Computed values

When an In atom (with a share of the trapped electrons; neighbours O at 2.19, 2.21, 2.27 and 2.40 Å; nearest metal Zn at 3.09 Å; 2.66 Å from the defect) at interstitial H (charge -1; as a hydroxyl; nearest metals Ga at 2.3 Å, Ga at 2.4 Å, Zn at 2.4 Å, In at 2.6 Å and Zn at 2.7 Å) in InGaZnO4 with an amorphous structure is calculated with r2SCAN (remark: a learned potential made the glass; it may ionize in a larger cell; metals trap two of the electrons, and in HSE06 such forms are almost never as stable as charge +1; includes a lasting rearrangement of the glass), the change in s-orbital occupation in the atomic sphere relative to the same atom in the defect-free structure is 0.18.